DFT results

r2SCAN gives BaCuSi2P3 (P21/m) a rms displacement along one axis (Si, 0 K) of 5.0 pm, a rms displacement along one axis (Si, 300 K) of 9.2 pm, a rms displacement along one axis (P, 0 K) of 5.2 pm, a rms displacement along one axis (P, 300 K) of 9.8 pm, a rms displacement along one axis (Cu, 0 K) of 5.4 pm and a rms displacement along one axis (Cu, 300 K) of 13.4 pm.
PBEsol + spin-orbit coupling gives SrLaPt2As2 (P-3m1) a plasma energy (a) of 4.2 eV and a plasma energy (c) of 0.77 eV.
r2SCAN gives ordered HgGeAs0.5P1.5 (C2) a mean on site force constant (Hg) of 76 N/m, a mean on site force constant (Ge) of 188 N/m, a mean on site force constant (As) of 161 N/m and a mean on site force constant (P) of 167 N/m.
r2SCAN gives YNiAl4Ge2 (R-3m) a mean phonon frequency (Y) of 135 cm-1, a mean phonon frequency (Ni) of 221 cm-1, a mean phonon frequency (Al) of 266 cm-1 and a mean phonon frequency (Ge) of 171 cm-1.
HSE06 gives negative charge carriers (e⁻) in Dy(OH)2Cl (P2_1/m) a Seebeck coefficient at 900 K (doping 1e+18 per cm³) of -640 μV/K, a Seebeck coefficient at 900 K (doping 1e+19 per cm³) of -443 μV/K, a Seebeck coefficient at 900 K (doping 1e+20 per cm³) of -251 μV/K and a Seebeck coefficient at 900 K (doping 1e+21 per cm³) of -99 μV/K.
r2SCAN predicts that cerium(IV) silicate (CeSiO4) (I4_1/amd) has a highest phonon frequency of 1019 cm-1, a highest longitudinal phonon frequency at gamma of 1018 cm-1, a mean phonon frequency of 423 cm-1, a Debye temperature of the mean phonon frequency of 811 K, a widest phonon gap of 212 cm-1 and a zero point energy of 78.6 meV/atom.
r2SCAN predicts that GdRuO4 (C2/c) has a vibrational free energy (50 K) of 65 meV/atom, a vibrational free energy (100 K) of 64 meV/atom, a vibrational free energy (200 K) of 55 meV/atom, a vibrational free energy (298 K) of 38 meV/atom, a vibrational free energy (600 K) of -49 meV/atom and a vibrational free energy (1000 K) of -220 meV/atom.
r2SCAN gives Sc3RhS6 (R-3) an electronic permittivity of 11.2, an ionic permittivity of 8.92, a refractive index of 3.34, a birefringence of 0.260, a reflectance below the gap of 0.291 and an electronic polarisability of 36.5 Å³ per formula unit.